Calculated properties

formula & symmetry & system & theory & remark & result & observed \\
\hline
hexagonal CrTe & - & biaxially strained by +1% in the (0001) plane & DFT (PBE) & not the ground state & net spin moment 0.0 μB per atom & unstrained CrTe (hexagonal pyrrhotite structure, P63/mmc): saturation moment per atom 1.2 μB (0 K) \\
RuTiCN & R3m, rhombohedral & - & DFT (r2SCAN) & - & DOS within ~0.2 eV of E$_{F}$ 0.587 states/eV per atom; ⟨v$_{F}$⟩ 2.747 10⁵ m/s & - \\